Calculated properties

r²SCAN run on Si at the Σ3 (110) twist grain boundary in bcc W, substituting on the most compressed W site, one solute atom per 0.85 nm² (remark: this method missed its lab check) finished: ΔE_seg (bulk W substitutional reference, negative = exothermic segregation) = -0.03 eV